DFT results

| Crystal | Space group | Theory | Remark | Result |
|---|---|---|---|---|
| Mg2AgGaSeS3 | Cm | r²SCAN | - | GH 20.27 GPa; Hill-averaged Young's modulus 54.76 GPa; Poisson's ratio (Hill) 0.351; polycrystalline longitudinal sound velocity 4.917 km/s; transverse acoustic velocity vT in polycrystalline form 2.359 km/s |
| BaSrRhSi | R3m | r²SCAN | - | ΔHf -0.57 eV atom⁻¹ |
| W3Ta2NbAl2 | Pm | rSCAN | doubtful: it includes the strain energy of another functional's geometry | ΔHf -0.13 eV atom⁻¹ |
| TiCuAl2 | P4/mmm | MACE-MPA-0 (machine-learned potential) | doubtful: it relaxed to a cell whose proportions differ from the given one's by over 8%; without LO-TO splitting | top zone-centre optical mode 267 cm^-1 |
| Mg4Cd4S7Se | P3m1 | r²SCAN | - | hole effective mass (harmonic mean over directions) 0.649 m_e |
| CaZn2O3 | Immm | HSE06 | - | a 3.168 Å; b 4.253 Å; unit-cell parameter c 10.31 Å; ρ 5.233 g/cm³; average nearest-neighbor distance ⟨dNN⟩ 2.064 Å; shortest O nearest-neighbour distance 1.935 Å |
| Mg4Ta2O9 | P321 | SevenNet-l3i5 (machine-learned potential) | - | ΔHf -2.71 eV atom⁻¹ |
| Be2Zn2STe3 | Pmm2 | TASK | - | median optical transition energy E_med 6.465 eV |